Simulation summary

V_O defect in the interface region of a-SiO2 on a-InGaZnO4, interface model 2, 3.2 Å deep in the a-InGaZnO4 layer measured from interface 1, bonded to 2 Ga and 1 Zn by hybrid DFT (HSE06) (remark: one site in one model; the glass itself may hold the carrier; a nearby site is lower; a lower state of another sort isn't counted; not converged with the cell's size; a lower structure may be missing; this method missed its lab check) => Fermi level above the amorphous InGaZnO4 VBM at which charge states +2 and 0 have equal formation energy 2.23 eV, thermodynamic transition level (+2/0), energy below the conduction band minimum of amorphous InGaZnO4 0.39 eV, Fermi level above the amorphous SiO2 VBM at which charge states +2 and 0 have equal formation energy 3.69 eV, thermodynamic transition level (+2/0), energy below the conduction band minimum of amorphous SiO2 3.78 eV